Calculated properties

## ZnGePAs in #160, (112̄0) surface plane, 7.8 Å film
LDA results
ionization energy: 5.26 eV

## B1 PbS, (001) surface plane, 18.0 Å film
HSE06 results
theoretical E_gap: 1.69 eV
experiment: bulk PbS (Fm-3m): band gap 0.41 eV (direct)

## Zr₃CN₂ in #164, Ta atom occupying a Zr lattice site (next to 6 N), 8.33% Ta
PBE results
near-Fermi-level density of states (DOS, window half-width ≈ 0.4 eV): 0.306 states/eV per atom

## 3R-NbS₂ in #160, 2D sheet, 3 layers
rev-vdW-DF2 results
WF: 6.31 eV

## rocksalt YBi in #225, (001) surface plane, 12.7 Å film
r²SCAN+rVV10 results
remark: doubtful
WF: 3.99 eV

## Co₂NiSi₆ in #71
PBEsol results
near-Fermi-level density of states (DOS, window half-width ≈ 0.2 eV): 0.233 states/eV per atom

## Hf₂ZrTiO₈ in #6
HSE06 results
theoretical largest Eg near the Fermi energy: 4.705 eV
theoretical E_LUMO − E_HOMO: 4.705 eV

## W₂S₃Te in #26
r²SCAN+rVV10 results
hole eff. mass (directional harmonic avg.): 0.865 mₑ

## CoNi₂Si₆ in #71, (100) surface plane, 3.8 Å film
r²SCAN results
remark: doubtful: it includes the strain energy of another functional's geometry
surface energy σ: 1.57 J/m2

## Cs2PdI6 in I4/mmm, (100) surface, 4.6 Å film
r²SCAN results
mean nearest-neighbor separation: 2.974 Å
film thickness (nucleus to nucleus): 3.754 Å
minimum interatomic distance: 2.668 Å

## Rb₅H₄Cl in #139
PBE results
average volume per atom: 35.0 A^3/atom

## In₂Ga₂Te₃Se in #42
PET-OMAD-S (machine-learned potential) results
highest Gamma-point phonon wavenumber of the calculated cell: 234.1 cm-1

## Ga₂Al₃PAs₄ in #119, (100) surface plane, 8.0 Å film
PBEsol results
theoretical min. direct gap: 1.437 eV

## Ga4Sb3P in P-43m, Se substituting for Sb, 8.33% Se
PBEsol+D3 results
near-Fermi-level density of states (DOS, window half-width ≈ 0.4 eV): 0.167 states/eV per atom

## GaPO4 in C2221, (110) surface, 4.8 Å film
PBE results
conduction band minimum below the vacuum level: 3.50 eV

## ZrSnHf₂Si₄O₁₆ in #71, neutral Hf antisite on the Si site (site 2 of 2), 24-atom cell, from the pure elements
PBE results
remark: doubtful
defect formation enthalpy ΔHf: -2.44 eV

## HfOS in #198
PBEsol results
average volume per atom: 15.0 A^3/atom

## GdYSb2 in R-3m
PBE results
remark: without LO-TO splitting
highest Γ-point phonon frequency: 163 cm-1

## ZrSnS₂Se₂, 2D sheet
PBEsol results
WF: 6.26 eV

## 4H-SnS2 in P63mc, sheet, 1 layer
PBE+D3(BJ) results
conduction band minimum below the vacuum level: 5.18 eV
experiment: SnS2 (P-3m1): electron affinity 4.24 eV

## ScTaGe₄ in #22, (110) surface plane, 6.7 Å film
PBE results
WF: 4.40 eV

## NaPb in #123, (110) surface plane, 9.5 Å film
MACE-MPA-0 (machine-learned potential) results
surface energy σ: 0.28 J/m2

## CdI2-type FeBr2 in P-3m1, sheet, 5 layers
rev-vdW-DF2 results
WF: 5.42 eV

## Cu4TiS4 in I-42m, (001) surface, 5.2 Å film
WC results
ionization energy: 5.07 eV